Simulation summary

Pd4BiLa3O10 in Pm | r2SCAN | mass per unit volume: 7.94 g/cm^3 | decomposition energy ΔE_d (compound minus competing phases): 2 meV atom⁻¹ | cohesion energy: 5.31 eV per atom
Ir3LaB2 in P6/mmm | r2SCAN | mass per unit volume: 14.70 g/cm^3 | decomposition energy ΔE_d (compound minus competing phases): 41 meV atom⁻¹ | cohesion energy: 6.99 eV per atom | density of states at the Fermi level: 0.31 per eV per atom
Co3Mn2Si2 in Immm | r2SCAN | mass per unit volume: 6.77 g/cm^3 | decomposition energy ΔE_d (compound minus competing phases): 220 meV atom⁻¹ | cohesion energy: 4.53 eV per atom | density of states at the Fermi level: 0.57 per eV per atom
GaBiY2O5 in P-6m2 | r2SCAN | mass per unit volume: 6.58 g/cm^3 | decomposition energy ΔE_d (compound minus competing phases): 83 meV atom⁻¹ | cohesion energy: 5.86 eV per atom | density of states at the Fermi level: 0.05 per eV per atom
Al5Zn12Na2 in R-3m | r2SCAN | mass per unit volume: 5.20 g/cm^3 | cohesion energy: 2.02 eV per atom | density of states at the Fermi level: 0.229 per eV per atom
Ti4Ag9C3 in R-3m | PBEsol | mass per unit volume: 8.58 g/cm^3 | decomposition energy ΔE_d (compound minus competing phases): 33 meV atom⁻¹ | density of states at the Fermi level: 0.32 per eV per atom
Fe4Ho3Ge4 in Immm | r2SCAN | mass per unit volume: 8.74 g/cm^3 | decomposition energy ΔE_d (compound minus competing phases): 38 meV atom⁻¹ | density of states at the Fermi level: 0.53 per eV per atom
Fe3CrSi2 in P-3m1 | r2SCAN | mass per unit volume: 7.24 g/cm^3 | decomposition energy ΔE_d (compound minus competing phases): 69 meV atom⁻¹ | cohesion energy: 4.63 eV per atom